Relaxed structures from a DFT study of a free-standing 2.94 nm thick (100) film of Ni (Fm-3m); 17 atomic layers

They can include metastable forms, forms that only their symmetry keeps from distorting, and reference structures, such as a clean host or a free molecule. Many lattices were held, and may come from another functional.

A film (17 Ni atoms, net moment 10.7 μB), relaxed in PBEsol:
17
Lattice="2.4478 0 0 0 2.4478 0 0 0 42.7" pbc="T T F"
Ni 0 0 7.539
Ni 1.224 1.224 9.21
Ni 0 0 10.955
Ni 1.224 1.224 12.693
Ni 0 0 14.426
Ni 1.224 1.224 16.157
Ni 0 0 17.889
Ni 1.224 1.224 19.619
Ni 0 0 21.35
Ni 1.224 1.224 23.081
Ni 0 0 24.811
Ni 1.224 1.224 26.543
Ni 0 0 28.274
Ni 1.224 1.224 30.007
Ni 0 0 31.745
Ni 1.224 1.224 33.49
Ni 0 0 35.161
